We ran PET-OMat-S (machine-learned potential) on the SbVO4 (100) surface (I-4m2) (3.9 Å thick) and found that its specific surface energy is 0.3 J/m2.

We ran DFT-PBEsol on a (100)-oriented surface of HfSi2 (hafnium disilicide) (Fddd) (6.3 Å thick) and found that its specific surface energy is 2.3 J/m2.

When the NiPdGeSi (010) surface (Pmc21) (5.9 Å thick) is calculated with MACE-MPA-0 (machine-learned potential), the specific surface energy is 1.4 J/m2.

When the MoWTaP3 (11-20) surface (P3m1) (6.5 Å thick) is calculated with PET-OMat-S (machine-learned potential), the specific surface energy is 2.2 J/m2.